tetragonal CrCaO₂ [P4/mmm, #123] / DFT (r2SCAN) (remark: not the ground state) / magnetic moment: 0.87 μB/atom
rhombohedral SmRbO₂ [R3̄m, #166], +1.5% [0001] uniaxial strain / vdW-DF2 / calculated VBM–CBM gap: 0.00 eV
trigonal HgPb₅SeTe₅ [P3m1, #156] / GFN1-xTB (tight binding) / volume per atom: 28.9 Å³ per atom
tetragonal Fe₂NbTi₃ [P4/mmm, #123] / r2SCAN+rVV10 / volume per atom: 14.2 Å³ per atom
hexagonal Ba₃As₂Bi [P6̄2m, #189] / PBEsol+D3 (remark: doubtful: it includes the strain energy of another functional's geometry) / ΔHf: -0.96 eV atom⁻¹
orthorhombic Al₃GaMn [Imma, #74] / optPBE-vdW (remark: doubtful: it includes the strain energy of another functional's geometry) / ΔHf: -0.14 eV atom⁻¹
orthorhombic Sc₄Sb₃Se [Pmm2, #25] / AM05 (remark: doubtful: it includes the strain energy of another functional's geometry) / ΔHf: -1.13 eV atom⁻¹
FeCo2Ge [P4/mmm] / TM / mean density of states in a window of roughly ±0.2 eV centred on EF: 0.475 states/eV per atom / average Fermi velocity: 3.776 10⁵ m/s / spin polarization P close to the Fermi level: -18.13 % / maximum spin magnetic moment on a single atom: 2.778 μ_B